Computed values

PBEsol run on Ni2SbTe in P-6m2, hexagonal finished: resistivity of a square wire of width 8 nm at room temperature = 25.0 μΩ·cm
PBEsol run on CaIr2Si2 in I4/mmm finished: resistivity of a square wire of width 8 nm at room temperature = 24.4 μΩ·cm
PBEsol run on HgNi3RbS2 in R-3m, rhombohedral finished: resistivity of a square wire of width 8 nm at room temperature = 11.6 μΩ·cm
PBEsol run on AlB2-type lutetium diboride finished: resistivity of a square wire of width 8 nm at room temperature = 19.7 μΩ·cm
PBEsol run on TaSiAs in P4/nmm, tetragonal finished: resistivity of a square wire of width 8 nm at room temperature = 54.3 μΩ·cm
PBEsol run on NaIrH3 in Pm-3m finished: resistivity of a square wire of width 8 nm at room temperature = 4.1 μΩ·cm
PBEsol run on OsHf in Pm-3m, cubic finished: resistivity of a square wire of width 8 nm at room temperature = 26.9 μΩ·cm
PBEsol run on Pt3MgCa2 in R-3m, rhombohedral finished: resistivity of a square wire of width 8 nm at room temperature = 21.7 μΩ·cm
PBEsol run on Nb3Re in Fm-3m finished: resistivity of a square wire of width 8 nm at room temperature = 14.3 μΩ·cm
PBEsol run on Al5CoY in P4/mmm, tetragonal finished: resistivity of a square wire of width 8 nm at room temperature = 19.9 μΩ·cm
PBEsol run on PdLi4H4 in I4/mmm, tetragonal finished: resistivity of a square wire of width 8 nm at room temperature = 38.5 μΩ·cm
PBEsol run on Ta2TiB4 in Immm, orthorhombic finished: resistivity of a square wire of width 8 nm at room temperature = 23.4 μΩ·cm